DFT results

We ran LDA on neutral V<sub>S</sub> (site 1 of 2) in Ge<sub>7</sub>S<sub>2</sub>SeTe<sub>4</sub> (space group Cm, monoclinic) (42-atom cell, μ<sub>i</sub> = μ<sub>i</sub>(pure element)) (remark: doubtful: it includes the strain energy of another functional's geometry) and found that its defect formation enthalpy ΔH<sub>f</sub> is 2.68 eV.

When neutral B<sub>Co</sub> in Sc<sub>2</sub>Co<sub>6</sub>B (space group Fm-3m, cubic) (36-atom cell, μ<sub>i</sub> = μ<sub>i</sub>(pure element)) is calculated with BEEF-vdW (remark: doubtful: it includes the strain energy of another functional's geometry), the defect formation enthalpy ΔH<sub>f</sub> is -0.44 eV.

We ran AM05 on neutral V<sub>Se</sub> (4-fold site) in Cu<sub>2</sub>HfSSe<sub>2</sub> (space group P-1, triclinic) (24-atom cell, μ<sub>i</sub> = μ<sub>i</sub>(pure element)) (remark: doubtful: it includes the strain energy of another functional's geometry) and found that its defect formation enthalpy ΔH<sub>f</sub> is 3.23 eV.

We ran r²SCAN+rVV10 on neutral In<sub>i</sub> in SrIn<sub>5</sub> (space group F-43m, cubic) (supercell of 24 atoms, under indium-rich conditions) (remark: doubtful) and found that its defect formation enthalpy ΔH<sub>f</sub> is 0.03 eV.

When neutral C<sub>i</sub> in LaRh<sub>3</sub>Ga<sub>2</sub> (space group P6/mmm, hexagonal) (36-atom cell, μ<sub>i</sub> = μ<sub>i</sub>(pure element)) is calculated with PBEsol, the defect formation enthalpy ΔH<sub>f</sub> is 1.57 eV.

We ran r2SCAN on neutral V<sub>In</sub> in ScInAl<sub>2</sub>N<sub>4</sub> (space group P3m1, trigonal) (32-atom cell, μ<sub>i</sub> = μ<sub>i</sub>(pure element)) and found that its defect formation enthalpy ΔH<sub>f</sub> is 5.81 eV.

We ran PET-OMat-S (machine-learned potential) on neutral H<sub>i</sub> in Y<sub>2</sub>Fe<sub>3</sub>Al (space group P6<sub>3</sub>/mmc, hexagonal) (36-atom cell, μ<sub>i</sub> = μ<sub>i</sub>(pure element)) and found that its defect formation enthalpy ΔH<sub>f</sub> is -0.45 eV.

When neutral H<sub>i</sub> in CoPt<sub>4</sub>Ni<sub>3</sub>Si<sub>4</sub> (space group Pm, monoclinic) (24-atom cell, μ<sub>i</sub> = μ<sub>i</sub>(pure element)) is calculated with r²SCAN+SOC (remark: doubtful: it includes the strain energy of another functional's geometry), the defect formation enthalpy ΔH<sub>f</sub> is 0.99 eV.